Computed values

r²SCAN+rVV10 run on 6-atom Fe cluster on a single sheet of h-BN, lowest-energy flat-lying configuration finished: r_min(Fe-Fe) within the cluster = 2.26 angstrom, minimum distance to surface N atoms = 2.04 angstrom, Bader net charge on the supported cluster (positive = electron-deficient) = 0.88 e, Hirshfeld-partitioned net spin moment on the supported cluster = 18.2 μ_B, cluster adhesion energy referenced to the unrelaxed gas-phase cluster in its supported shape (positive means bound) = 1.69 eV
r²SCAN+rVV10 run on Fe_2 on unpassivated Si(100) p(2×2) (buckled-dimer reconstruction), lowest-energy non-flat-lying structure (remark: an atom lies within the surface) finished: r_min(Fe-Fe) within the cluster = 2.36 angstrom, minimum distance to surface Si atoms = 2.26 angstrom, Bader net charge on the supported cluster (positive = electron-deficient) = 0.55 e, Hirshfeld-partitioned net spin moment on the supported cluster = 5.0 μ_B, cluster adhesion energy referenced to the unrelaxed gas-phase cluster in its supported shape (positive means bound) = 5.50 eV